Simulation summary

crystal  system  theory  remark  result
clean Cu(110) surface  tricarbonyl(trimethylenemethane)ruthenium adsorbed on a full inhibitor layer of (dimethylamino)trimethylsilane (bound by SiMe3(NMe2) → SiC5H14N* + ½ H2; 1.9 per nm²), 1.08 nm² supercell  transition-state theory on r²SCAN+rVV10  not checked against measurements; with estimated vibrations  Arrhenius activation energy of molecular desorption (250 °C) 0.53 eV; log10 of the prefactor of molecular desorption in s⁻¹ (250 °C) 17.6; log10 of the rate constant of molecular desorption in s⁻¹ (150 °C) 11.2; log10 of the rate constant of molecular desorption in s⁻¹ (250 °C) 12.4
amorphous MoO3 with 4.1 OH per nm² (a model of molybdenum's native oxide), carrying the product of O-H* + Ru(C6H6)(chd) → O-Ru(C6H6)(chd·H)*  H2 adsorbed, cell footprint 1.46 nm², gas pressure set to 10 Pa  transition-state theory on r²SCAN+rVV10  not checked against measurements; one patch of a glass that a learned potential made; the precursor's own reaction is doubtful  log10 of the equilibrium fractional coverage by the intact molecule, ignoring reactions (250 °C) -8.1
clean Ir(111) surface  reaction Ru(EtCp)2 → Ru(EtCp)* + EtCp* (Ru(EtCp)2 = bis(ethylcyclopentadienyl)ruthenium) at a full inhibitor layer of (dimethylamino)trimethylsilane (bound by SiMe3(NMe2) → SiC5H14N* + ½ H2; 1.9 per nm²), 1.59 nm² supercell  r²SCAN+rVV10  the inhibitors move aside, over an unknown barrier  reacting Ru-C distance at the transition state (shortest of 5) 2.52 Å; reacting Ru-C distance at the transition state (longest of 5) 4.66 Å; reacting Ru-Ir distance at the transition state 2.54 Å; reacting C-Ir distance at the transition state 2.39 Å
clean Mo(110) surface  Mo(CO)6 adsorbed on a full inhibitor layer of benzenethiol (bound by PhSH → C6H5S* + ½ H2; 2.0 per nm²), less one molecule per cell,, 1.54 nm² supercell  transition-state theory on r²SCAN+rVV10  not checked against measurements; the adsorbed molecule has taken so much charge that it has all but reacted; with estimated vibrations  Arrhenius activation energy of molecular desorption (250 °C) 5.36 eV; log10 of the prefactor of molecular desorption in s⁻¹ (250 °C) 20.5; log10 of the rate constant of molecular desorption in s⁻¹ (150 °C) -43.4; log10 of the rate constant of molecular desorption in s⁻¹ (250 °C) -31.1; log10 of the rate constant of molecular desorption in s⁻¹ (350 °C) -22.9
bare amorphous Al2O3 surface  reaction Ru(PhEt)(Et-chd) → Ru(PhEt)* + Et-chd (Ru(PhEt)(Et-chd) = (1-ethyl-1,4-cyclohexadiene)(ethylbenzene)ruthenium), cell footprint 1.11 nm², gas pressure set to 10 Pa  transition-state theory on ωB97M-V//r²SCAN+rVV10  r2SCAN+rVV10 missed its lab check on sticking probabilities; a higher saddle may lie on the way; a lower path may exist; crowded by its periodic images; includes a rearrangement of the surface; one patch of a glass that a learned potential made; the saddle may be that of another motion  log10 of the net rate per site in s⁻¹, ignoring competing reactions (150 °C) -6.6; log10 of the net rate per site in s⁻¹, ignoring competing reactions (250 °C) -2.3; log10 of the net rate per site in s⁻¹, ignoring competing reactions (350 °C) 0.5; log10 of the net rate per site in s⁻¹, ignoring competing reactions (450 °C) 1.4
W(110), with half a layer of O in threefold hollows (2×1)  reaction MoO2Cl2 → MoOCl2* + O* at a full inhibitor layer of aniline (bound by aniline → C6H6N* + ½ H2; 3.5 per nm²), 1.70 nm² cell, gas at 10 Pa  transition-state theory on r²SCAN+rVV10  not checked against measurements; from a constrained structure, not a true saddle; the product can fall back, so it assumes a further step that takes 1 s; the top may be a constrained point on the way into the layer; with estimated vibrations  log10 of the net rate per site in s⁻¹, ignoring competing reactions (250 °C) -9.0; log10 of the net rate per site in s⁻¹, ignoring competing reactions (400 °C) -10.1; log10 of the net rate per site in s⁻¹, ignoring competing reactions (550 °C) -10.8
O-MoO2Br*-bearing amorphous HfO2 surface with 6.7 OH per nm², made by O-H* + MoO2Br2 → O-MoO2Br* + HBr  H2 adsorbed, 1.19 nm² supercell  rev-vdW-DF2//r²SCAN+rVV10  not checked against measurements; one patch of a glass that a learned potential made  molecular adsorption energy (negative if bound) -0.11 eV
Si0.5Ge0.5(100)-(2×1), with one H on each dimer atom  reaction Ge-H* + MoO2Cl2 → Ge-Cl* + MoHO2Cl, 1.22 nm² cell, gas at 10 Pa  transition-state theory on r²SCAN+rVV10  this method missed its lab check on sticking probabilities; one random arrangement of the alloy  log10 of the net rate per site in s⁻¹, ignoring competing reactions (150 °C) -6.5; log10 of the net rate per site in s⁻¹, ignoring competing reactions (250 °C) -5.3; log10 of the net rate per site in s⁻¹, ignoring competing reactions (350 °C) -4.5; log10 of the net rate per site in s⁻¹, ignoring competing reactions (450 °C) -3.9
β-Si3N4(0001) covered with Cl (6.0 nm⁻²) and NH (6.0 nm⁻²)  reaction Cl* + HfCp(NMe2)3 → NMe2* + Hf(C5H5)Cl(NMe2)2 (HfCp(NMe2)3 = (cyclopentadienyl)tris(dimethylamido)hafnium), 1.50 nm² supercell  HSE06-D3(BJ)//r²SCAN+rVV10  not checked against measurements  reaction energy (from the separated reactants to the adsorbed products) -1.35 eV; reaction energy (from the separated reactants to the separated products) -0.82 eV; desorption energy of the gaseous product 0.54 eV
NH2/H-terminated Si(100)-(2×1) (one of each per dimer, all NH2 on the same side of the dimer row)  reaction Mo(CO)6 → MoC6O6(NH2)* (in which the surface's Si-N bond parts, with what it took from the surface in brackets), 1.18 nm² supercell  rev-vdW-DF2//r²SCAN+rVV10  not checked against measurements  reaction energy (from the separated reactants to the adsorbed products, with the surface annealed) -0.15 eV
bare Co(0001)  reaction RuCpEt(CO)2 → Ru(C5H5)Et(CO)* + CO* (RuCpEt(CO)2 = dicarbonyl(cyclopentadienyl)(ethyl)ruthenium), 0.84 nm² cell, gas at 10 Pa  transition-state theory on optB88-vdW//r²SCAN+rVV10  r2SCAN+rVV10 missed its lab check on sticking probabilities  log10 of the rate constant of the reaction from the adsorbed state in s⁻¹ (250 °C) 12.2
amorphous WO3 with 4.1 OH per nm² (a model of tungsten's native oxide), carrying the product of Ru(PhEt)(Et-chd) → Ru(PhEt)* + Et-chd  H2 adsorbed, 1.46 nm² cell  transition-state theory on r²SCAN+rVV10  not checked against measurements; one patch of a glass that a learned potential made; the precursor's own reaction is doubtful  log10 of the rate constant of molecular desorption in s⁻¹ (350 °C) 13.1; log10 of the rate constant of molecular desorption in s⁻¹ (450 °C) 13.0